r2SCAN+D3(BJ) gives the (10-10) surface of ZrPdSn (P63/mmc) (12.1 Å film) a work function of 4.77 eV.
DFT-PBEsol gives BaBi$_2$Li$_4$(10$\bar{1}$0) (No. 166) (film thickness 4.2 Å) (remark: doubtful: the cells may differ in a second way, such as a distortion that only some of them made, so their differences needn't come from the stated change) a work function of 2.59 eV.
DFT-HSE06 gives ScZn$_2$Zr(1 1 0) (No. 225) (film thickness 4.7 Å) a work function of 3.42 eV.
PBEsol+SOC predicts that a (110)-oriented slab of AgAuMg$_2$ (roughly 9 Å in thickness, outermost Ag sites occupied by Cd) (remark: doubtful: the k-mesh, or the interpolation on it, may be too coarse) has a work function of 4.15 eV.
DFT-PBEsol gives CrN$_3$TiZr(1 1 0) (No. 107) (film thickness 4.3 Å) a work function of 2.68 eV.
BLYP predicts that AgBaF$_6$(11$\bar{2}$0) (No. 166) (film thickness 3.8 Å) has a work function of 7.43 eV.
DFT-PBEsol gives the (110) surface of Hf3MnN (Cmcm) (9.3 Å film) a work function of 3.50 eV.
DFT-HSE06 gives AlCoCu$_2$(0 1 0) (No. 12) (film thickness 6.7 Å) a work function of 4.15 eV.
DFT-HSE06 predicts that Al$_2$CoNi$_2$Ti(0 1 0) (No. 65) (film thickness 6.2 Å) has a work function of 5.12 eV.
DFT-r2SCAN gives AuCu$_2$(0 0 1) (No. 141) (film thickness 11.5 Å) a work function of 4.82 eV.
DFT-PBEsol gives a (10$\bar{1}$0)-oriented slab of Ca$_2$Ga$_6$Y (thickness ≈ 13 Å, indexed as {11-20} in the underlying hexagonal cell) a work function of 4.10 eV.
DFT-r2SCAN predicts that PdV$_5$(1 0 0) (No. 12) (film thickness 17.7 Å) has a work function of 3.98 eV.
DFT-r2SCAN gives the (10-10) surface of NbMo6 (R-3) (6.8 Å film) a work function of 4.35 eV.
rev-vdW-DF2 predicts that a (100)-oriented slab of BaCoNiP$_2$ (around 8 Å in thickness) has a work function of 3.85 eV.
DFT-HSE06 gives Au$_2$CaCuIn$_3$Y$_2$(1 1 0) (No. 38) (film thickness 5.4 Å) a work function of 3.50 eV.
DFT (LDA) gives the (110) surface of Y2ZnIn (P4/mmm) (10.1 Å film) a work function of 3.89 eV.
r2SCAN+D3(BJ)-ATM predicts that the (001) surface of Cu2Al (I41/amd) (22.2 Å film) has a work function of 4.45 eV.
DFT-PBEsol predicts that Cu$_2$La$_3$Zn(1 1 0) (No. 123) (film thickness 5.1 Å) has a work function of 2.66 eV.
DFT-PBEsol gives B$_4$Mn$_2$Mo(1 0 0) (No. 71) (film thickness 7.5 Å) a work function of 5.05 eV.
DFT-r2SCAN predicts that a (110)-oriented slab of Au$_3$In$_3$Sn$_2$ (thickness ≈ 10 Å, indexed as {110} in the underlying tetragonal cell, Ag substituted for the outermost In) has a work function of 4.34 eV.
DFT (LDA) predicts that Cl$_6$Rb$_2$Ta(1 1 1) (No. 225) (film thickness 5.7 Å) (remark: doubtful) has a work function of 3.58 eV.
DFT-r2SCAN gives Au$_8$Sn(0 0 1) (No. 139) (film thickness 6.1 Å) a work function of 4.83 eV.
DFT-HSE06 gives BiC$_2$GeTi$_4$(11$\bar{2}$0) (No. 187) (film thickness 6.3 Å) a work function of 3.49 eV.
SCAN+rVV10 gives the (100) surface of Zr2IrPtSi2 (Pmn21) (7.8 Å film) a work function of 4.56 eV.